[r2SCAN meta-GGA] AlTiLiB6 in P6mm, spin-orbit: if heavy: logarithmic mean energy of the phonons that couple = 59.4 meV, London penetration depth without defects in r2SCAN, with any correction for spin-orbit coupling = 60 nm, coherence length without defects in r2SCAN, with any correction for spin-orbit coupling = 214 nm, spread of the superconducting gap over the Fermi surface in r2SCAN, with any correction for spin-orbit coupling = 301 %, product of λ and the phonons' mean square energy in r2SCAN, with any correction for spin-orbit coupling = 2205 meV²
[r2SCAN meta-GGA] NaTl-type LiZn in Fd-3m, spin-orbit: if heavy: logarithmic mean energy of the phonons that couple = 16.8 meV, London penetration depth without defects in r2SCAN, with any correction for spin-orbit coupling = 29 nm, coherence length without defects in r2SCAN, with any correction for spin-orbit coupling = 1792 nm, product of λ and the phonons' mean square energy in r2SCAN, with any correction for spin-orbit coupling = 258 meV²
[DFT (PBEsol)] B4CN2 in Imma: logarithmic mean energy of the phonons that couple = 74.0 meV, product of λ and the phonons' mean square energy = 2202 meV²
[DFT (PBEsol)] LiInGa2 in P4/mmm: logarithmic mean energy of the phonons that couple = 10.0 meV, London penetration depth without defects = 28 nm, coherence length without defects = 219 nm, spread of the superconducting gap over the Fermi surface = 33 %, product of λ and the phonons' mean square energy = 150 meV²
[r2SCAN meta-GGA] Ru2B3 in P6_3/mmc, spin-orbit: if heavy: logarithmic mean energy of the phonons that couple = 36.7 meV, product of λ and the phonons' mean square energy in r2SCAN, with any correction for spin-orbit coupling = 302 meV²
[r2SCAN meta-GGA] ZrYB4 in P6/mmm, spin-orbit: if heavy: logarithmic mean energy of the phonons that couple = 43.2 meV, product of λ and the phonons' mean square energy in r2SCAN, with any correction for spin-orbit coupling = 806 meV²
[r2SCAN meta-GGA] fluorite-type copper dialuminide, spin-orbit: if heavy: logarithmic mean energy of the phonons that couple = 26.4 meV, product of λ and the phonons' mean square energy in r2SCAN, with any correction for spin-orbit coupling = 255 meV²
[DFT (PBEsol)] dimolybdenum boride in I4/m: logarithmic mean energy of the phonons that couple = 24.8 meV, London penetration depth without defects = 49 nm, coherence length without defects = 33 nm, spread of the superconducting gap over the Fermi surface = 41 %, product of λ and the phonons' mean square energy = 675 meV²
[DFT (PBEsol)] Ti3VMoC5 in R3m: logarithmic mean energy of the phonons that couple = 32.3 meV, London penetration depth without defects = 67 nm, coherence length without defects = 104 nm, spread of the superconducting gap over the Fermi surface = 91 %, product of λ and the phonons' mean square energy = 1083 meV²
[DFT (PBEsol)] rock-salt zirconium mononitride: logarithmic mean energy of the phonons that couple = 32.3 meV, London penetration depth without defects = 29 nm, coherence length without defects = 100 nm, spread of the superconducting gap over the Fermi surface = 43 %, product of λ and the phonons' mean square energy = 1152 meV²
[r2SCAN meta-GGA] BeNiY2Si2 in Pmm2, spin-orbit: if heavy: logarithmic mean energy of the phonons that couple = 21.0 meV, product of λ and the phonons' mean square energy in r2SCAN, with any correction for spin-orbit coupling = 259 meV²
[r2SCAN meta-GGA] CoNi4Zn2Si8 in I-4m2, spin-orbit: if heavy: logarithmic mean energy of the phonons that couple = 23.1 meV, London penetration depth without defects in r2SCAN, with any correction for spin-orbit coupling = 40 nm, coherence length without defects in r2SCAN, with any correction for spin-orbit coupling = 3313 nm, product of λ and the phonons' mean square energy in r2SCAN, with any correction for spin-orbit coupling = 331 meV²
[DFT (PBEsol)] Cu2CaSi2 in I4/mmm: logarithmic mean energy of the phonons that couple = 21.7 meV, product of λ and the phonons' mean square energy = 215 meV²
[DFT (PBEsol)] AlB2 in P6/mmm: logarithmic mean energy of the phonons that couple = 48.0 meV, London penetration depth without defects = 26 nm, coherence length without defects = 1027 nm, spread of the superconducting gap over the Fermi surface = 104 %, product of λ and the phonons' mean square energy = 1471 meV²
[r2SCAN meta-GGA] Y3CO in C2/m, spin-orbit: if heavy: logarithmic mean energy of the phonons that couple = 25.5 meV, London penetration depth without defects in r2SCAN, with any correction for spin-orbit coupling = 86 nm, coherence length without defects in r2SCAN, with any correction for spin-orbit coupling = 1291 nm, product of λ and the phonons' mean square energy in r2SCAN, with any correction for spin-orbit coupling = 390 meV²
[r2SCAN meta-GGA] TiMgScB6 in P6mm: logarithmic mean energy of the phonons that couple = 55.1 meV, product of λ and the phonons' mean square energy in r2SCAN = 1029 meV²
[DFT (PBEsol)] Mo2TiC2 in R-3m: logarithmic mean energy of the phonons that couple = 28.8 meV, London penetration depth without defects = 42 nm, coherence length without defects = 53 nm, spread of the superconducting gap over the Fermi surface = 42 %, product of λ and the phonons' mean square energy = 1241 meV²
[r2SCAN meta-GGA] NaLiC12 in P-6m2, spin-orbit: if heavy: logarithmic mean energy of the phonons that couple = 102.1 meV, London penetration depth without defects in r2SCAN, with any correction for spin-orbit coupling = 42 nm, coherence length without defects in r2SCAN, with any correction for spin-orbit coupling = 924 nm, spread of the superconducting gap over the Fermi surface in r2SCAN, with any correction for spin-orbit coupling = 14 %, product of λ and the phonons' mean square energy in r2SCAN, with any correction for spin-orbit coupling = 7208 meV²
[r2SCAN meta-GGA] LiC5 in Cmmm, spin-orbit: if heavy: logarithmic mean energy of the phonons that couple = 92.5 meV, London penetration depth without defects in r2SCAN, with any correction for spin-orbit coupling = 38 nm, coherence length without defects in r2SCAN, with any correction for spin-orbit coupling = 1004 nm, spread of the superconducting gap over the Fermi surface in r2SCAN, with any correction for spin-orbit coupling = 16 %, product of λ and the phonons' mean square energy in r2SCAN, with any correction for spin-orbit coupling = 6674 meV²
[r2SCAN meta-GGA] Zr2Nb2C3O in R-3m: logarithmic mean energy of the phonons that couple = 24.5 meV, London penetration depth without defects in r2SCAN = 53 nm, coherence length without defects in r2SCAN = 47 nm, spread of the superconducting gap over the Fermi surface in r2SCAN = 33 %, product of λ and the phonons' mean square energy in r2SCAN = 964 meV²
[DFT (PBEsol)] Li3Pd2CuH9 in P-3m1: logarithmic mean energy of the phonons that couple = 53.0 meV, London penetration depth without defects = 41 nm, coherence length without defects = 94 nm, spread of the superconducting gap over the Fermi surface = 38 %, product of λ and the phonons' mean square energy = 4936 meV²
[DFT (PBEsol)] Sc2Hf4C7 in I4/mmm: logarithmic mean energy of the phonons that couple = 40.2 meV, London penetration depth without defects = 82 nm, coherence length without defects = 3211 nm, product of λ and the phonons' mean square energy = 967 meV²